Simulation summary

crystal	space group	theory	remark	formation energy referenced to the Cm phases of Ge₂Mg₂S₃Te and Ge₂Mg₂Se₃Te [meV per atom]
ordered GeMgSe₀.₅STe₀.₅	Cm	B3LYP	doubtful: it includes the strain energy of another functional's geometry	12.23